Simulation summary

| compound | symmetry | method | enthalpy of formation [eV per atom] |
|---|---|---|---|
| Rb2Ti2C9S4 | P-3m1 | r2SCAN meta-GGA | -0.7 |
| Ta3BC2 | Cmcm | r2SCAN meta-GGA | -0.8 |
| MoCoPd3P5 | P21 | r2SCAN+rVV10 | -0.5 |
| CuCF6 | P21 | r2SCAN+rVV10 | -2.0 |